Calculated properties

| compound | space group | case | functional | remark | result |
|---|---|---|---|---|---|
| amorphous In-Ga-Zn oxide (In:Ga:Zn = 5:1:3) | - | O atom (bonded to 2 In and 2 Zn; 3.36 Å from the defect) at an O vacancy (charge 0; the missing O was bonded to 3 In and 1 Zn; nearest metals Zn at 1.7 Å, In at 2.0 Å, In at 2.2 Å, In at 2.8 Å and Zn at 3.0 Å) | HSE06 on r2SCAN geometries | such values missed their lab check; a learned potential made the glass; it may ionize in a larger cell; the sign means little, as η is near 1 | ¹⁷O quadrupolar coupling constant C_Q 2.11 MHz |
| (100) surface of LiF | - | ligand transfer F* + Ti(NMe2)4 → NMe2* + TiF(NMe2)3, which hands NMe2 to a top Li atom (originally bonded to 5 F), 1.18 nm² supercell | HSE06-D3(BJ)//r2SCAN+rVV10 | r2SCAN+rVV10 missed its lab check on barriers; a higher saddle may lie on the way; a lower path may exist; crowded by its periodic images; the saddle may be that of another motion | activation energy Ea, referenced to the adsorbed state 1.98 eV; ETS relative to the separated reactants 1.03 eV; Ea,rev (from an intermediate) 0.06 eV |
| gas-phase protolysis Ru(acac)3 + HI → Ru(acac)2I + Hacac | - | Hacac: acetylacetone (enol), acac: acetylacetonate | ωB97X-D3(BJ) | - | reaction entropy ΔSr (298 K, 1 bar) 50.9 J/(mol K); ΣZPE(products) − ΣZPE(reactants) 11.9 kJ/mol |
| reactant adduct in the vapor-phase ligand-exchange step ScBr₃ + In(CH₃)₃ → Sc(CH₃)Br₂ + In(CH₃)₂Br | - | in the singlet electronic state | r2SCAN-D4//ωB97X-D3(BJ) | not checked against measurements | ΔH_298 with respect to the isolated reactants -91.7 kJ/mol |
| silicon (Si) | - | Coᵢ center, charge 0, spin 1/2, about D3d symmetry, nucleus: Si with 4 Si at 2.33 to 2.36 Å, 4.49 Å from the atom with the most spin, mean of 6 alike | HSE06 | not HSE06's ground state; the isotropic part lacks core polarization | ²⁹Si A-tensor principal component of least magnitude -1.69 MHz; median-magnitude eigenvalue of A(²⁹Si) -1.87 MHz; silicon-29 hyperfine interaction along the principal axis of strongest coupling -3.11 MHz |
| the reaction SiH3CH3* → SiH2CH3* + H* on Si-terminated tetragonal MoSi2(112) precovered with 16.9 F per nm² | - | 1.24 nm² cell | r2SCAN+rVV10//rev-vdW-DF2 | the same calculation in rev-vdW-DF2 missed its lab check on clean surfaces' barriers; the surface itself rearranges; the layer rearranges into a higher form than its reference, and a lower one may exist; an adsorbed state may be short-lived; the layer has a lower arrangement that the search missed; may include a further rebuilding of the surface; only an estimate, as no saddle converged | activation energy of the reverse reaction from the separately adsorbed products 1.12 eV |
| NiSi(010) surface step CH₃N(CH₂)CHC(CH₂)O(ad) → CH₃N(CH)CHC(CH₂)O(ad) + H(ad) (Ni/Si-terminated, cell edges b < a < c) | - | - | rev-vdW-DF2 | - | stretched C-H bond length in the TS geometry (bond breaking) 1.61 Å; imaginary frequency of the transition state (magnitude, rigid slab) 898 1/cm; net charge on the adsorbate at the saddle point (Bader partitioning) -2.18 e; ZPE(TS) − ZPE(reactant state) -0.20 eV |
| reaction Ru(PhEt)(chd)* + O* → Ru(cyclo[CH2CHCHCHCHCH])(PhEt)* + OH* on Ru(0001) | - | PhEt: ethylbenzene, chd: 1,3-cyclohexadiene | harmonic transition-state theory on rev-vdW-DF2 | this method missed its lab check on barriers; an adsorbate's ring lies on the surface, and has nearly left its metal | log₁₀(k_−1/s⁻¹), reverse step, per site with θ = 1 for each reacting adsorbate, T = 300 °C -17.4 |
| gas-phase dissociative ionization e⁻ + MnCp(CO)2(PH3) → MnCp(CO)(PH3)⁺ + CO + 2 e⁻ | - | - | PBE0-D3(BJ)//ωB97X-D3(BJ) | not checked against measurements; a ground state's spin is unsure | thermodynamic threshold (T = 0 K) 7.87 eV |
| acidic Si–O hydrolysis (cluster: Si(OSiH₃)F₂-OSiH₃, model for: SiO₂, etchant: aq. H₃O⁺) | - | 2 additional explicit water molecules, 1 M etchant, associative mechanism | ωB97M-V/SMD//B3LYP-D4 | this method missed its lab check; the change with temperature is unreliable; a lower path may exist; probably too high, as the hydronium must stay beside the bond | ΔG‡(80 °C, largest rise from reactants or any earlier minimum) 93.6 kJ/mol; log10 of the Eyring rate constant per bond (s⁻¹) at 80 °C and 1 M etchant -1.0; ΔG‡(160 °C, largest rise from reactants or any earlier minimum) 107.6 kJ/mol; log10 of the Eyring rate constant per bond (s⁻¹) at 160 °C and 1 M etchant 0.0 |
| zinc oxide (ZnO) | - | Liᵢ-Cu_Zn complex, charge +1, spin 1/2, about C1 symmetry, nucleus: Zn with 4 O at 1.90 to 2.03 Å and 1 Li at 2.42 Å, 3.49 Å from the atom with the most spin | DD-PBE0 on HSE06 geometries | - | ⁶⁷Zn quadrupolar coupling constant CQ -18.3 MHz; spin density integrated over the atom's Voronoi cell 0.000 electrons |
| PtAl2 | Fm-3m | Sc on Pt's site, rich limits set by the pure elements or spontaneous vacancies, ignoring other compounds | PBEsol on r2SCAN geometries | not checked against measurements | solution energy of Sc under Pt-rich conditions, relative to bulk Sc 4.00 eV; solution energy of Sc under Al-rich conditions, relative to bulk Sc 1.40 eV |